First-principles data

Task: estimate the DFT-r2SCAN result for rhombohedral YbBO3 (space group R-3c, No. 167).
Answer: absolute value of the nuclear quadrupole coupling constant of oxygen 3.55 MHz and O NQR frequency ν_NQR (highest line) 0.962 MHz

Q: What does DFT-r2SCAN give for orthorhombic BaVS3 (space group Pnma, No. 62)?
A: The absolute value of the nuclear quadrupole coupling constant of vanadium is 11.2 MHz and the V NQR frequency ν_NQR (highest line) is 2.40 MHz.